crystal; functional; remark; 0 K thermochemical limit for the reaction [eV]
the gas-phase ion-pair formation e⁻ + ReOF3 → ReF3⁺ + O⁻ + e⁻; B2GP-PLYP-D3(BJ)//ωB97X-D3(BJ); not checked against measurements; 13.91
the gas-phase dissociative electron attachment e⁻ + AsCl2(OEt) → AsCl2⁻ + OEt; B2GP-PLYP-D3(BJ)//ωB97X-D3(BJ); "not checked against measurements; a ground state's spin is unsure; a structure keeps a stray imaginary mode"; 1.52